{"compound": "rhombohedral perovskite lanthanum aluminum oxide", "system": "N at the O position, ground-state structure at each charge state q", "method": "hybrid DFT (HSE06)", "remark": "rough, as the host's stress is far from linear; not checked against measurements", "pressure coefficient of the energy separation from the VBM up to the (+3/0) level [meV/GPa]": -24, "pressure coefficient of E_C − ε(+3/0) [meV/GPa]": 15}
{"compound": "alpha-quartz silicon(IV) oxide", "system": "Be at the Si position, ground-state structure at each charge state q", "method": "HSEsol", "remark": "the spin is unsure; depends on the cell's size; not checked against measurements", "pressure coefficient of the energy separation from the VBM up to the (0/-1) level [meV/GPa]": -33, "pressure coefficient of E_C − ε(0/-1) [meV/GPa]": 137}